Computed values

formula	symmetry	theory	result
TlNbB2O6	Pna21	r2SCAN	hole mass (along b) 1.4 m_e; hole mass (along c) 2.9 m_e; hole mass (along a) 4.6 m_e
CaV2O6	C2/c	r2SCAN	hole mass (along b) 4.8 m_e; hole mass (at 8° from a) 5.2 m_e; hole mass (at 8° from the normal to the ab plane) 25 m_e
ScIn(PO4)2	I-4m2	r2SCAN	hole mass (in the ab plane) 2.0 m_e; hole mass (along c) 8.2 m_e
C18H17ClFNOS	P21	r2SCAN+rVV10	hole mass (along b) 7.2 m_e; hole mass (along a) 17 m_e